First-principles data

compound; space group; functional; remark; result
NaAgIn4Pb; P4/nmm; r2SCAN+rVV10; -; volume 25.1 Å³/atom
Hf2MoB6; R-3m, #166; r2SCAN, for the best-conducting or the mean polarisation; above a zero of ε1 at 1.85 eV that is too damped to count; energy of the lowest plasmon for the best-conducting or the mean polarisation 22.80 eV
Mo3NiB3; Cmcm, #63; r2SCAN; -; "mean ε2 of the transitions between bands from 800 to 2500 nm 47.1; mean absorption of a small sphere in water from 700 to 1350 nm 3.8 μm² per μm³; mean absorption of a small sphere in water from 400 to 700 nm 11.7 μm² per μm³"
KLaTe2; R-3m, #166; r2SCAN; -; static dielectric constant 11.9
YCH; C2/m; r2SCAN; -; formation energy -0.60 eV/atom
NbBeSi; P4/nmm, #129; r2SCAN; -; formation energy -0.39 eV/atom
NaAuTe; Pmma, #51; r2SCAN; -; "electronic permittivity 6.67; lowest optical vibration at Γ 22 cm⁻¹; highest vibration at Γ, with the longitudinal shift 200 cm⁻¹"
Ir2ZnGe; Fm-3m; r2SCAN; -; formation energy -0.20 eV/atom